Simulation summary

Task: estimate the PBEsol result for YScSi2O7 (space group C2, #5) (+3.6% shear deformation between [010] and [100]).
Answer: E_strained − E_unstrained 2.869 meV atom⁻¹ and tangential stress 2.082 GPa

Q: What does PBE give for zircon-type HfSiO4 (+1.2% [100] uniaxial strain)?
A: The hole eff. mass (directional harmonic avg.) is 2.347 m0, the E_strained − E_unstrained is 1.664 meV atom⁻¹ and the uniaxial stress (tension positive) is 3.981 GPa.

Q: What does LDA give for Zn5HgSe6 (space group P3m1, #156) (remark: doubtful: the gap is so narrow that the bands may be inverted)?
A: The me* is 0.05 m0.

Task: estimate the LDA result for TiTaW2Co12 (space group Amm2, #38) (-1.5% equibiaxial strain in (001)).
Answer: D(E) averaged from about 0.4 eV below to about 0.4 eV above EF 0.950 states/eV per atom

Task: estimate the r2SCAN result for Zr3Bi (space group P63/mmc, #194).
Answer: formation energy -0.23 eV/atom

Q: What does PBE give for LaYGa2O6 (space group R32)?
A: The lowest zone-center optical phonon frequency (negative if imaginary) is -117.2 cm⁻¹.

Task: estimate the r2SCAN result for a two-dimensional structure of WVS4 (under an in-plane biaxial strain of +2.4%).
Answer: D(E) averaged from about 0.2 eV below to about 0.2 eV above EF 0.414 states/eV per atom, E_strained − E_unstrained 16.76 meV atom⁻¹ and mean normal membrane stress (tension positive) 3.616 N/m

Task: estimate the PBE result for Tb2PrNi3 (space group Pnma, #62).
Answer: formation energy -0.39 eV/atom

Q: What does Stillinger-Weber (force field) give for ordered ZnS0.5Te0.5 (space group P3m1, #156) (pressurized to 1 GPa)?
A: The V/N is 24.0 A^3/atom.

Task: estimate the PBEsol result for a two-dimensional structure of Bi2Te3.
Answer: average in-plane Young's modulus of the sheet 52.30 N/m

Task: estimate the rev-vdW-DF2 result for alpha-PbO.
Answer: me* 0.35 m0

Q: What does HSE06@PBE give for In4Te2SeS (space group P3m1) (P3m1 order with 12% unlike pairs)?
A: The calculated band gap is 0.23 eV.

In experiments on CuScO2 (R-3m), a = 3.22, c = 17.099 Å (delafossite).
Task: estimate the PBEsol result for delafossite CuScO2 (space group R-3m, #166).
Answer: calculated density 4.627 g/cm3, average nearest-neighbor distance ⟨dNN⟩ 1.891 Å, unit cell dimension a 3.207 Å, unit-cell parameter c 16.98 Å and avg. NN distance at the Sc site (6 neighbors) 2.111 Å

When TiC (Fm-3m) is measured, a = 4.326 Å and the density is 4.94 g/cm³ (theoretical density).
Task: estimate the PBEsol result for rock-salt TiC (space group Fm-3m).
Answer: unit cell dimension a 4.298 Å, calculated density 5.010 g/cm3, average nearest-neighbor distance ⟨dNN⟩ 2.149 Å, shortest Ti nearest-neighbour distance 2.149 Å and maximum first-shell Ti–neighbour separation r_max 2.149 Å

Q: What does AM05 give for PbSi5Ge6 (space group P3m1) (+1% uniaxial strain along [0001])?
A: The calculated band gap is 0.00 eV.

Q: What does PBE give for SnGe3Se3Te (space group Pm) (+3.6% shear strain between [100] and [010]) (remark: doubtful: the gap is so narrow that the bands may be inverted)?
A: The hole eff. mass (directional harmonic avg.) is 0.267 m0.